First-principles data

r²SCAN molecular dynamics predicts that a knocked-on tungsten atom in tungsten sulfide (WS₂) (2H stacking, PKA with 6 bonded S, 150-atom cell, 0 K, lattice from r2SCAN+rVV10, launched along [-1 0.73 0.27 -0.02] (55° from a bonded neighbour), path 0.8 Å from the W atom 3.1 Å in front, one trajectory with 51.4 eV recoil energy) (remark: an atom ends near the limit at which its site counts as vacant) has a number of vacant S sites left of 0.00 and a number of vacant W sites left of 1.